First-principles data

Fe5Si2Ge [I4/mmm] | DFT-PBEsol | energy of mixing from Fe5Si3 and Fe5Ge3 in the Im-3m structure 14.10 meV/atom
MgSc2Co (110) [P4/mmm], 4.4 Å film | WC | work function 2.83 eV
SrSnO3 [Imma], Ba at the Sr position, 1 in 6 | DFT-PBEsol | substitution energy 0.11 eV
Ag5BiTe6 [C2/m], (010) surface, 18.6 Å film | DFT-HSE06 (remark: doubtful: it includes the strain energy of another functional's geometry) | surface energy 0.32 J/m²
InCu3O2 (110) [Cmce], 9.2 Å film | N12 | ionization potential 4.47 eV
Ir2PdNi [R-3m] | DFT-r2SCAN | volume 13.6 Å³ per atom
Sc5PS4 [Immm] | MS1 | density of states within about 0.4 eV of the Fermi level 0.458 states/eV per atom
Cs2AgAuBr6 [I4/mmm] | optB88-vdW | volume 32.1 Å³ per atom
BaInBi4 [F-43m], Mg substituting for In, 1 in 4 | r2SCAN+SOC (remark: doubtful) | density of states within about 0.4 eV of the Fermi level 0.482 states/eV per atom
BaMg4Pd [Pmma] | DFT-r2SCAN | lattice constant a 9.003 Å | lattice constant b 4.348 Å | lattice constant c 8.130 Å
SrVO2H [P4/mmm], Ni at the vanadium position, 1 in 8 | DFT-r2SCAN | lattice constant a 3.938 Å | lattice constant c 3.637 Å | mean distance from the doped site to its 6 nearest neighbours 1.939 Å | change in volume per atom -0.768 %
YAu2In [P63/mmc] | MACE-MPA-0 (machine-learned potential) | bulk modulus 91 GPa
Hf4TiSe10 [P-3m1], neutral vacant Se site (site 1 of 5), 45-atom cell | r2SCAN+D3(BJ) | mean outward shift of the defect site's first shell of neighbours 0.305 Å | largest shift of a host atom 0.327 Å
FeN4 (110) [P-1], 5.3 Å film | DFT-r2SCAN | density of states within about 0.2 eV of the Fermi level 0.287 states/eV per atom | spin polarisation near the Fermi level 6.71 % | largest spin moment on one atom 2.920 μB
Al5P3Sb2 [Imm2] | DFT-HSE06 | theoretical band gap 1.34 eV
NiTi (001) [P21/m], 18.6 Å film | rMS-RPBEl | density of states within about 0.2 eV of the Fermi level 0.629 states/eV per atom
MgZn5GeO8 [Immm] | MACE-MPA-0 (machine-learned potential) | bulk modulus 144 GPa
NbAuAl [P63/mmc] | MACE-MPA-0 (machine-learned potential) | bulk modulus 149 GPa
K2SCl4Br2 [I4/m] | DFT-PBEsol | static dielectric constant 10.0
ScPtAl (001) [Pnma], 15.0 Å film | HSE12s+SOC (remark: doubtful: it includes the strain energy of another functional's geometry) | surface energy 1.79 J/m²
WSi5C6 [Pmm2], neutral vacant W site, 48-atom cell | BEEF-vdW | density of states within about 0.4 eV of the Fermi level 0.185 states/eV per atom
MgYPd2 (110) [P4/mmm], 4.8 Å film | TASK | work function 2.93 eV
MgHgZn2Te3Se [Cm] | DFT-PBEsol | formation energy -0.48 eV per atom
Sr4Ni2Pt6Si3Ge5 [Fmm2] | DFT-HSE06 | energy of mixing from Sr2NiPt3Si4 and Sr2NiPt3Ge4 in the P-4m2 structure 1.543 meV/atom
MgTiFe4 [F-43m], neutral vacant Ti site, 24-atom cell | DFT-r2SCAN (remark: doubtful) | mean outward shift of the defect site's first shell of neighbours 0.019 Å | largest shift of a host atom 0.054 Å
Y4N2S2Se (010) [C2/m], 3.8 Å film | DFT-PBEsol | electron affinity 3.20 eV
MgAs4 [P21/c] | SCAN+rVV10 (remark: doubtful: it includes the strain energy of another functional's geometry) | formation energy -0.28 eV per atom [experiment: MgAs4 (P41212): formation enthalpy = -126 kJ/mol (298 K)]
Ca2ZnO3 [Immm], (001) surface, 14.5 Å film | DFT-PBEsol | theoretical smallest direct gap 1.508 eV
Ba2Sr8Mg [P4/mmm], neutral Ba vacancy, 33-atom cell | DFT-r2SCAN | density of states within about 0.4 eV of the Fermi level 1.414 states/eV per atom
Ba3MgO [Pm-3m], N at the O position, 1 in 8 | DFT (LDA) | density of states within about 0.4 eV of the Fermi level 0.949 states/eV per atom
InGa2BAs4 [Cm] | DFT-PBEsol | theoretical band gap 0.00 eV
YCo2P2 [P4/nmm], Ru substituting for Co (4-fold site), 1 in 16 | DFT-PBEsol (remark: doubtful) | net spin moment of the cell 1.28 μB